PBEsol (partly with r2SCAN force constants) + T-matrix and Boltzmann transport gives La on In's site in ZnInGaO4 [R3m] (ordered model, neutral, 1e20 defects/cm³, 300 K, relaxation-time approximation) (remark: the same calculation in r2SCAN missed its lab check; the real, disordered material conducts heat much less well) a phonon mean free path (below which 50% of the heat is carried) of 190 nm.